Computed values

When Ga₆P₃Sb₂As (100) in C2 (12.3 Å thick film) is calculated with r²SCAN, the electron affinity is 4.00 eV.

We ran LDA on an ultrathin sheet of PtS₂ in P-3m1 (1L) (remark: doubtful: it includes the strain energy of another functional's geometry) and found that its formation energy is -0.46 eV/atom.

We ran rev-vdW-DF2 on the Cl_Te defect (site 1 of 3) in ordered MoSe₀.₅Te₁.₅ in P3m1 (on 1 of 12 sublattice sites) and found that its lattice constant a is 3.446 Å, its lattice constant c is 13.81 Å, its mean distance from the doped site to its 3 nearest neighbours is 2.490 Å and its change in volume per atom is -1.533 %.

When ordered Cd₀.₂Zn₀.₈S₀.₂Se₀.₈ (100) in Imm2 (4.1 Å thick film) is calculated with PBE, the electron affinity is 3.55 eV.